First-principles data

According to r²SCAN ΔSCF on r²SCAN+rVV10 geometries, a surface Ga atom (bonded to 3 N, and to O of the adsorbate; level with the adsorbate-free surface's top heavy atom; Ga-N 1.87 to 1.95 Å, Ga-adsorbate O 2.16 Å) beside intact adsorbed CO2 on bare GaN (10-10) substrate (surface concentration Γ = 1.01 nm⁻²) (remark: its lab check passed, but had no case like this; its calibration, in a metal, may not carry over) has a BE(Ga 2p3/2) relative to E_vac of the surface prior to adsorption (single-line experimental calibration) of 1122.11 eV.